gallium nitride (GaN), interstitial W atom, charge +2, spin 1, about Cs symmetry, nucleus: Ga with 4 N at 1.92 to 1.97 Å, 3.29 Å from the atom with the most spin, mean of 2 alike
functional: r²SCAN on HSE06 geometries
remark: the isotropic part lacks core polarization; in a test radical the isotropic part was over 25% off the all-electron value
isotropic hf interaction constant a of ⁶⁹Ga: 19.9 MHz
b(⁶⁹Ga) (axial hf term, A∥ = a + 2b): 1.04 MHz